a-InGaZnO₄ model prepared by cooling at 270 K/ps, O vacancy holding one H (charge 0; as H on metal; the missing O was bonded to 1 In, 1 Ga and 1 Zn; nearest metals Zn at 1.4 Å, Ga at 2.0 Å, In at 3.0 Å, In at 3.2 Å and Ga at 3.3 Å) by HSE06 (remark: not checked against measurements; a learned potential made the glass; it may ionize in a larger cell) → energy relative to the mean of the two neighbouring charge states (positive if this form is never stable) 1.76 eV